{"formula": "otherwise chlorine-covered, 2×1-reconstructed (001) surface of silicon", "case": "reaction SiHCl3(g) → SiCl3* + H* (dissociative adsorption) at the two atoms of one dimer (bare Si and bare Si), simulation box cross-sectional area: 2.36 nm2", "xc": "RPBE//r2SCAN+rVV10", "remark": "r2SCAN+rVV10 missed its lab check on barriers", "activation barrier (from the adsorbed state) [eV]": 0.91, "transition-state energy (relative to the separated reactants) [eV]": 1.15, "reverse barrier [eV]": 2.08, "overall barrier (largest rise from any state to a later one) [eV]": 1.15}
{"formula": "chlorinated rutile TiO2(110), with 2.6 terminal Cl and 2.6 bridging Cl per nm²", "case": "etch step *TiCl2 + HCl(g) → *TiCl2-Cl + H (on 1 O) (HCl splitting its H-Cl bond), at a site where one Ti atom starts bonded to O at 1.83, O at 1.84, O at 1.96, O at 2.01, Cl at 2.47, Cl at 2.50 Å, 1.15 nm² cell", "xc": "rev-vdW-DF2//r2SCAN+rVV10", "remark": "not checked against measurements; a higher saddle may lie on the way; includes the strain of a crowded layer; sensitive to the slab's thickness; the saddle covers only a later part of the step", "activation barrier (from the adsorbed state) [eV]": 1.20, "transition-state energy (relative to the separated reactants) [eV]": 0.65, "overall barrier (largest rise from any state to a later one) [eV]": 1.20}
{"formula": "H-covered Ge(111) with one adatom bound to each topmost Ge", "case": "etch step (*Ge)3GeH + HBr(g) → (*Ge)3GeBr + H2(g) (HBr replacing H), simulation box with 1.25 nm² in-plane area", "xc": "rev-vdW-DF2//r2SCAN+rVV10", "remark": "r2SCAN+rVV10 missed its lab check on barriers", "activation barrier (from the adsorbed state) [eV]": 0.88, "transition-state energy (relative to the separated reactants) [eV]": 0.72, "reverse barrier (from the adsorbed products) [eV]": 1.74, "overall barrier (largest rise from any state to a later one, desorption included) [eV]": 0.88}
{"formula": "amorphous SiO2 with a methylated surface, used as a model of SiOCH, having 2.8 Si-CH3 and 1.4 OH per square nanometer", "case": "reaction O-H* + SiH3Cl → O-SiH2Cl* + H2, 1.45 nm² of surface per supercell", "xc": "ωB97M-V//r2SCAN+rVV10", "remark": "r2SCAN+rVV10 missed its lab check on barriers; one patch of a glass that a learned potential made; the slab may have a lower form", "activation barrier (from the adsorbed state) [eV]": 1.65, "transition-state energy (relative to the separated reactants) [eV]": 1.18}
{"formula": "otherwise H-covered 4H-SiC(11-20)", "case": "reaction NH2* → NH* + H* (decomposition of an adsorbed fragment; the group's H moves to a surface C atom that is bonded to its site) at two bonded surface atoms (Si-NH2 and bare C), slab model with a 1.07 nm² lateral cell", "xc": "ωB97M-V//r2SCAN+rVV10", "remark": "r2SCAN+rVV10 missed its lab check on barriers", "activation barrier [eV]": 2.36, "reverse barrier [eV]": 1.99}
{"formula": "clean AlN(11-20) surface", "case": "reaction Zn (adatom) + Al (top layer) → Zn (top layer) + Al (adatom) (an adatom's exchange into the top layer), slab model with a 1.07 nm² lateral cell", "xc": "ωB97M-V//r2SCAN+rVV10", "remark": "not checked against measurements", "activation barrier [eV]": 2.83, "reverse barrier (from an intermediate) [eV]": 0.32}
{"formula": "amorphous SiOCN containing 11 atomic percent hydrogen (modeled as Si40O40N18C10H14)", "case": "reaction Si-O + H2O → Si-OH + H-O of one molecule with one Si-O bond, at the bond with the most stable TS found", "xc": "r2SCAN+rVV10", "remark": "barely checked against measurements; the glass is a bond-switching model; probably about 0.2 eV too low, to judge by coupled cluster on molecules", "activation barrier (from the molecule's lowest state beside the bond) [eV]": 0.88}
{"formula": "hydroxylated monoclinic ZrO2(-111) surface with a bridging OH density of 4.5 nm⁻²", "case": "reaction O-H* + SiH(NMe2)3 → O-SiH(NMe2)2* + HNMe2 (first ligand exchange), slab model with a 1.33 nm² lateral cell", "xc": "RPBE//r2SCAN+rVV10", "remark": "r2SCAN+rVV10 missed its lab check on barriers; a more strongly bound state lies off this path", "activation barrier (from the adsorbed state) [eV]": 1.00}
{"formula": "OH-covered Cu2O(100) (5.6 bridging OH per nm²), a model for native Cu oxide", "case": "reaction C6H11O* + H* → C6H12O at a full inhibitor layer of 3-hexyne (bound by hexyne + H* → C6H11*; 2.8 per nm²), 1.43 nm² of surface per supercell", "xc": "rev-vdW-DF2//r2SCAN+rVV10", "remark": "r2SCAN+rVV10 missed its lab check on layers' densities and losses", "activation barrier [eV]": 1.42, "reaction energy (to the adsorbed products) [eV]": 1.40, "reaction energy (to the separated products) [eV]": 2.62, "desorption energy of the gaseous product [eV]": 1.22}
{"formula": "bare Ru(0001) slab", "case": "reaction RuCpEt(CO)2 → Ru(C5H5)Et(CO)* + CO* (RuCpEt(CO)2 = dicarbonyl(cyclopentadienyl)(ethyl)ruthenium), 1.01 nm² of surface per supercell", "xc": "RPBE//r2SCAN+rVV10", "remark": "r2SCAN+rVV10 missed its lab check on barriers", "activation barrier (from the adsorbed state) [eV]": 0.02, "transition-state energy (relative to the separated reactants) [eV]": -0.22}
{"formula": "Ir (111) surface, no adsorbates", "case": "etch step Cl2(g) → Cl (on 1 Ir) + Cl (on 3 Ir) (Cl2 breaking its Cl-Cl bond), periodic surface cell, 1.02 nm² in area", "xc": "r2SCAN+rVV10", "remark": "not checked against measurements; no saddle was found", "activation barrier (from the start of the path) [eV]": 0.00}
{"formula": "amorphous HfO2 with 6.7 OH per 100 Å² of surface", "case": "reaction Ru(tmm)(CO)3 → Ru(tmm)(CO)2* + CO (Ru(tmm)(CO)3 = tricarbonyl(trimethylenemethane)ruthenium), 1.19 nm² of surface per supercell", "xc": "rev-vdW-DF2//r2SCAN+rVV10", "remark": "r2SCAN+rVV10 missed its lab check on barriers; one patch of a glass that a learned potential made", "activation barrier (from the adsorbed state) [eV]": 1.58, "transition-state energy (relative to the separated reactants) [eV]": 0.89}
{"formula": "pristine (100) surface of TiN", "case": "reaction Mo(C6H6)2 → C12H11Mo* + H* (by C-H scission, on the surface's metal atoms), 1.16 nm² of surface per supercell", "xc": "RPBE//r2SCAN+rVV10", "remark": "r2SCAN+rVV10 missed its lab check on barriers", "activation barrier (from the adsorbed state) [eV]": 1.40}
{"formula": "clean GaN(11-20)", "case": "reaction Al (adatom) + Ga (top layer) → Al (top layer) + Ga (adatom) (an adatom's exchange into the top layer), 1.14 nm² cell", "xc": "rev-vdW-DF2//r2SCAN+rVV10", "remark": "not checked against measurements; its electronic state is in doubt", "activation barrier [eV]": 1.21, "reverse barrier [eV]": 2.93}
{"formula": "otherwise hydrogen-terminated Si(001) 2x1 surface", "case": "reaction Ga(CH3)3(g) → Ga(CH3)2* + CH3* (dissociative adsorption; Ga(CH3)2 goes to the Ge atom and CH3 to the Si atom) at neighbouring atoms of two dimers in one row (bare Si and bare Ge), slab model with a 2.36 nm² lateral cell", "xc": "r2SCAN+rVV10", "remark": "this method missed its lab check on barriers; no saddle was found; the barrier from the intact adsorbed state is unknown", "activation barrier (from the start of the path) [eV]": 0.00}
{"formula": "(0001) surface of β-Si3N4 with 6.0 NH2 nm⁻² and 6.0 NH nm⁻²", "case": "etch step (*N)2(*NH)Si(NH2) + HF(g) + NH3(g) → (*N)(*NH)SiF(NH2) + *NH + NH3(g) (HF breaking the Si-N back bond (to *N), with NH3 as the proton's relay), periodic surface cell, 1.50 nm² in area", "xc": "HSE06-D3(BJ)//r2SCAN+rVV10", "remark": "r2SCAN+rVV10 missed its lab check on barriers", "activation barrier (from the adsorbed state) [eV]": 1.85, "transition-state energy (relative to the separated reactants) [eV]": 0.68}
{"formula": "β-ZrF4(100) decorated with a single ZrF4 unit", "case": "ligand transfer F* + SiHCl(CH3)2 → Cl* + SiHF(CH3)2, which hands Cl to the added Zr atom (originally bonded to 6 F), periodic surface cell, 1.54 nm² in area", "xc": "HSE06-D3(BJ)//r2SCAN+rVV10", "remark": "r2SCAN+rVV10 missed its lab check on barriers; a lower path may exist", "activation barrier (from the adsorbed state) [eV]": 0.71, "transition-state energy (relative to the separated reactants) [eV]": 0.04, "reverse barrier (from the adsorbed products) [eV]": 0.97, "overall barrier (largest rise from any state to a later one, desorption included) [eV]": 0.83}
{"formula": "amorphous Al2O3 with 7.2 OH per 100 Å² of surface", "case": "reaction OH* + BuCCH → C6H9* + H2O (BuCCH = 1-hexyne), 1.11 nm² of surface per supercell", "xc": "optB88-vdW//r2SCAN+rVV10", "remark": "r2SCAN+rVV10 missed its lab check on barriers; includes a surface proton's move; one patch of a glass that a learned potential made; the slab has a lower form", "activation barrier (from the adsorbed state) [eV]": 1.31}
{"formula": "silicon (amorphous, hydrogenated, 10 at.% H, cell formula H12Si108)", "case": "reaction Si-H + HF → Si-F + H2 of one molecule with one Si-H bond, at one representative 1.5 Å bond, attacked Si with bond lengths Si–H 1.50 Å and Si–Si 2.35, 2.36 and 2.36 Å, leaving H bonded to 1 Si", "xc": "r2SCAN+rVV10", "remark": "barely checked against measurements; a learned potential made the glass; probably about 0.2 eV too low, to judge by coupled cluster on molecules", "activation barrier (from the molecule's lowest state beside the bond) [eV]": 1.57}
{"formula": "NH2/H-terminated AlN(10-10) (one NH2 per surface Al, one H per surface N)", "case": "reaction N-AlMe2* + NH2 → N-AlMe(CH2)* + NH3 (hydrogen abstraction by a radical; following N-H* + AlMe3 → N-AlMe2* + CH4; the grafted Al is bonded to one N and one NH2 of the surface), simulation box cross-sectional area: 0.93 nm2", "xc": "r2SCAN+rVV10", "remark": "not checked against measurements", "activation barrier (from the adsorbed state) [eV]": 0.12, "transition-state energy (relative to the separated reactants) [eV]": -0.06, "reverse barrier (from the adsorbed products) [eV]": 0.65, "overall barrier (largest rise from any state to a later one, desorption included) [eV]": 0.21}
{"formula": "clean Si(001)-2×1 having a lone tin atom in the subsurface position just under the site", "case": "reaction SiH4(g) → SiH3* + H* (dissociative adsorption) at the two atoms of one dimer (bare Si and bare Si), slab model with a 2.36 nm² lateral cell", "xc": "RPBE//r2SCAN+rVV10", "remark": "r2SCAN+rVV10 missed its lab check on barriers", "activation barrier (from the adsorbed state) [eV]": 0.30, "transition-state energy (relative to the separated reactants) [eV]": 0.33, "reverse barrier [eV]": 1.99}
{"formula": "bare Co(0001) slab", "case": "reaction [C6H5N]H* + CoCp2 → [C6H5N]Co(C5H5)* + CpH (CoCp2 = bis(cyclopentadienyl)cobalt) at a full inhibitor layer of aniline (bound by aniline → C6H6N* + ½ H2; 2.0 per nm²), 1.47 nm² of surface per supercell", "xc": "rev-vdW-DF2//r2SCAN+rVV10", "remark": "not checked against measurements; a spectator ligand has slipped on or left its metal; its electronic state is in doubt", "activation barrier (from the adsorbed state) [eV]": 1.74}
{"formula": "clean Si(001)-2×1 terminated by a monolayer of Ge", "case": "reaction S (adatom) + Ge (top layer) → S (top layer) + Ge (adatom) (an adatom's exchange into the top layer), slab model with a 2.36 nm² lateral cell", "xc": "RPBE//r2SCAN+rVV10", "remark": "not checked against measurements; a spin crossing wasn't calculated; its electronic state is in doubt", "activation barrier [eV]": 0.93, "reverse barrier [eV]": 1.44}
{"formula": "clean GaN(10-10) surface", "case": "reaction Sc (adatom) + Ga (top layer) → Sc (top layer) + Ga (adatom) (an adatom's exchange into the top layer), slab model with a 1.32 nm² lateral cell", "xc": "HSE06-D3(BJ)//r2SCAN+rVV10", "remark": "not checked against measurements", "activation barrier [eV]": 0.38, "reverse barrier [eV]": 2.09}